Computed values

- YbHf₂Ir₃ (space group #123): DFT (r2SCAN) average volume per atom 18.2 Å^3/atom
- Pt₅InAs (space group #123): hybrid DFT (HSE06) calculated energy gap including spin-orbit interaction 0.00 eV
- NiPd4AlP (space group P4/mmm): DFT (r2SCAN) reflectance at 450 nm 56 %, reflectance at 550 nm 63 %, reflectance at 633 nm 67 %, reflectance at 650 nm 68 %
- CdPaF₆ (space group #225): DFT (r2SCAN) Pa–F nearest-neighbor distance 2.20 Å, Cd–F nearest-neighbor distance 2.22 Å
- LaYPd₂ (space group #38): DFT (r2SCAN) (remark: metallic, and in good metals electrons carry most of the heat) carrier thermal conductivity at 300 K according to the Wiedemann–Franz law 32 W/mK, Pugh's ductility index (B/G) 3.23, compressional wave velocity 3.82 km s⁻¹, shear sound velocity 1.79 km s⁻¹, Debye velocity 2.01 km s⁻¹, Debye temperature (ΘD) 208 K, lower limit of lattice thermal conductivity 0.49 W/mK
- NaCa₂NpO₆ (space group #146): DFT (r2SCAN) energy separation between the two lowest conduction bands 0.96 eV, hole effective mass 8.5 m₀, m*_DOS,h 20 m₀, effective density of states in the valence band at 300 K 2.2e+21 per cm³, ΔE(VB1–VB2) 0.01 eV
- Ag₄Au₄Ge (space group #139): DFT (r2SCAN) density of states at the Fermi energy including spin-orbit interaction 0.27 per eV per atom
- LiEuTiO4 (space group Pbcm): DFT (r2SCAN) Ti NQCC (absolute value) 11.1 MHz, highest NQR transition frequency for Ti 2.28 MHz
- ScRuGe (space group #189): DFT (r2SCAN) absorptive part of the interband relative permittivity at 3 eV 21, absorptive part of the interband relative permittivity at 5 eV 7.8
- SrPtGa2Si (space group Imm2): DFT (r2SCAN) average Bader volume per Sr atom 17.8 Å3, average Bader volume per Pt atom 25.2 Å3, average Bader volume per Ga atom 17.5 Å3, average Bader volume per Si atom 18.5 Å3
- Na₂CaGdF₈ (space group #119): DFT (r2SCAN) ΔHf -3.48 eV atom⁻¹
- ZrVSe₄ (space group #12): r2SCAN+rVV10 principal EFG component Vzz at the Zr site -4.42 ×10²¹ V/m², electric field gradient asymmetry η at the zirconium nucleus 0.73, Zr NQCC (absolute value) 18.8 MHz, highest NQR transition frequency for Zr 5.20 MHz, principal EFG component Vzz at the V site -2.61 ×10²¹ V/m², electric field gradient asymmetry η at the vanadium nucleus 0.55